Simulation summary

Sn2CoEu2O7 (space group P-421m, No. 113) by PBE+U -> max. atomic spin moment ms 6.720 μB
CoZnTe2 (space group P-4m2) by B3LYP -> max. atomic spin moment ms 2.244 μB
VWS3Se (space group P3m1, No. 156), uniaxial strain ε = +1% along [11-20] by HSE03 -> max. atomic spin moment ms 1.004 μB
CdPt5Cr6Mg3 (space group R3m, No. 160) by PBE -> max. atomic spin moment ms 3.500 μB